Simulation summary

| Formula | Symmetry | Case | Theory | Remark | Result |
|---|---|---|---|---|---|
| SnPt<sub>2</sub>Se<sub>6</sub> (tin platinum selenide) | P-31m | two-dimensional structure, number of layers: 1 | r2SCAN | - | conduction-band effective mass 0.59 mₑ |
| ordered Mg<sub>0.5</sub>Cd<sub>0.5</sub>O(010) | Pmmn | 4.5 Å thick film | MS0 | doubtful: it includes the strain energy of another functional's geometry | surface energy per unit area 0.68 J/m2 |
| In6P2As3Sb | P1 | neutral Sb-on-As antisite (site 2 of 3), 24-atom cell | PBEsol0 | doubtful | calculated widest DOS gap near the Fermi level E<sub>F</sub> 0.847 eV; calculated highest occupied to lowest unoccupied eigenvalue gap 0.847 eV |
| rhombohedral strontium gold nitride (Sr2AuN) | R-3m | (11-20) facet, 7.6 Å thick layer | rev-vdW-DF2 | - | EA 2.62 eV |
| ordered PbS<sub>0.6</sub>Se<sub>0.4</sub>(110) | I4/mmm | 12.0 Å thick film | PBEsol | - | surface energy per unit area 0.23 J/m2 |
| AgFNiO<sub>4</sub>S | P-1 | neutral V<sub>F</sub>, 32-atom supercell, elemental reference states | HSE06 | doubtful | formation energy E<sub>f</sub> 4.99 eV |
| Cu4Ge | I4/m | - | r2SCAN | - | cell volume per atom 12.2 Å^3/atom |
| Ba4AgP | P2/m | - | PBEsol | - | DOS within ~0.4 eV of E<sub>F</sub> 1.085 states/eV per atom |
| Ti<sub>5</sub>Cu intermetallic | Cmmm | (100) surface, 4.0 Å thick film | PBEsol | - | WF 3.75 eV |
| hexagonal-diamond Ge | P63/mmc | - | GW (G₀W₀@r2SCAN) | - | calculated widest DOS gap near the Fermi level E<sub>F</sub> 0.365 eV; calculated highest occupied to lowest unoccupied eigenvalue gap 0.365 eV |
| ordered Sn<sub>0.75</sub>Ge<sub>0.25</sub>O<sub>2</sub>(001) | Immm | 10.0 Å thick film | HSE06 | - | calculated E<sub>gap</sub> 2.43 eV |
| GeSi<sub>5</sub> | P2<sub>1</sub>/m | - | HISS | - | calculated E<sub>gap</sub> 1.38 eV |
| Sc<sub>2</sub>GaAl<sub>2</sub>N<sub>5</sub> (scandium gallium aluminum nitride) | R3m | neutral V<sub>Sc</sub> (site 2 of 2), supercell of 40 atoms | r2SCAN | doubtful: the moment doesn't fit the electron count, so bands are partly filled on this k-mesh | calculated widest DOS gap near the Fermi level E<sub>F</sub> 1.534 eV; calculated highest occupied to lowest unoccupied eigenvalue gap 0.000 eV |
| MnIr<sub>4</sub> intermetallic | I4/m | (001) surface, 3.8 Å thick film | PBEsol | not the ground state; doubtful | net magnetic moment μ 0.68 μB per atom |
| AmClO(100) | P4/nmm | 3.9 Å thick film | r2SCAN | - | EA 4.60 eV |
| C<sub>4</sub>K<sub>3</sub>N<sub>4</sub>O<sub>2</sub>Tc | P-1 | neutral V<sub>K</sub> (6-fold site), supercell of 28 atoms | r2SCAN+D3(BJ) | - | net spin magnetization integrated over the cell 1 μ_B; largest local magnetic moment (spin contribution) 0.270 μ_B |
| AsHf<sub>2</sub>P<sub>5</sub>Y<sub>4</sub> | C2/m | - | PBEsol | - | DOS within ~0.4 eV of E<sub>F</sub> 0.264 states/eV per atom; mixing energy relative to Y<sub>2</sub>HfP<sub>3</sub> and Y<sub>2</sub>HfAs<sub>3</sub> in the P-3m1 structure -1.995 meV atom⁻¹ |
| Sc2AsS | R-3m | La substituting for Sc, 1 in 14 | r2SCAN | - | DOS within ~0.4 eV of E<sub>F</sub> 0.393 states/eV per atom |
| AgCu2 | I4/mmm | (110) surface, 5.7 Å film | r2SCAN | - | DOS within ~0.2 eV of E<sub>F</sub> 0.331 states/eV per atom |
| Cs<sub>2</sub>PdSe<sub>2</sub> (cesium palladium selenide) | Immm | - | r2SCAN | - | modulus of rigidity (Hill average) 10.61 GPa; polycrystalline Young's modulus (Hill) 28.30 GPa; ν<sub>VRH</sub> 0.334; longitudinal wave velocity of the polycrystalline aggregate 2.811 km s⁻¹; isotropic aggregate V<sub>S</sub> 1.403 km s⁻¹; Θ<sub>D</sub> (elastic) 146.6 K |
| SnTaNbO<sub>6</sub> (tin tantalum niobium oxide) | Cm | (010) surface, 7.7 Å thick film | LDA | doubtful: it includes the strain energy of another functional's geometry | surface energy per unit area 0.83 J/m2 |
| ordered ZnSe<sub>0.5</sub>Te<sub>0.5</sub> | Cm | Bi<sub>Te</sub> (site 2 of 3), sublattice concentration 1/9 | r2SCAN+D3(BJ)-ATM | doubtful | ΔE<sub>sub</sub> 2.14 eV |
| LaAg<sub>5</sub>Zn<sub>7</sub> intermetallic | C2 | - | HSE06 | - | DOS within ~0.4 eV of E<sub>F</sub> 0.388 states/eV per atom |
| As<sub>2</sub>Ga<sub>6</sub>PSb<sub>3</sub> | P1 | neutral V<sub>Ga</sub> (site 6 of 6), 24-atom supercell, elemental reference states | vdW-DF3-opt2 | doubtful: it includes the strain energy of another functional's geometry | formation energy E<sub>f</sub> 2.00 eV |